DFT results

DyCl3 in Cmcm, electrons by HSE06 -> peak relaxation-time-normalized power factor at 300 K 4.6 ×10¹⁰ W/(m K² s), peak relaxation-time-normalized power factor at 600 K 13 ×10¹⁰ W/(m K² s), peak relaxation-time-normalized power factor at 900 K 24 ×10¹⁰ W/(m K² s)